DFT results

crystal & system & theory & remark & result \\
\hline
reaction of the HF$_2$⁻ anion with Si(CH$_3$)$_3$–NHSiH$_3$ (model compound for SiCN) that cleaves the Si–N linkage in water & microsolvated by 3 extra waters, 1 mol/L etchant, associative route & ωB97M-V/SMD//B3LYP-D4 & this method missed its lab check & reactant complex (RC) electronic energy relative to infinitely separated reactants -34.2 kJ/mol; electronic energy change from the separated reactants to the first transition state (forming the Si-F bond) 12.9 kJ/mol; electronic energy of INT (adduct) relative to infinitely separated reactants -21.3 kJ/mol; E$_{el}$(TS2, Si–N cleavage) − E$_{el}$(separated reactants) -19.5 kJ/mol; E$_{el}$(product complex) − E$_{el}$(separated reactants) -65.0 kJ/mol \\
B–F cleavage of [B(OH)$_3$-F]⁻(aq) by OH⁻(aq) & 1 M etchant, +3 explicit H2O, dissociative route & ωB97M-V/SMD//B3LYP-D4 & this method missed its lab check; continuum solvation is poor at so high a charge & reactant complex (RC) electronic energy relative to infinitely separated reactants -36.5 kJ/mol; electronic energy of the first transition state relative to the separated reactants (B-F breaks) -10.8 kJ/mol; electronic energy of the intermediate relative to the separated reactants (with the bond broken and nothing in its place) -45.2 kJ/mol; electronic energy of the second transition state relative to the separated reactants (B-O forms and H transfer) -14.2 kJ/mol; E$_{el}$(product complex) − E$_{el}$(separated reactants) -70.8 kJ/mol \\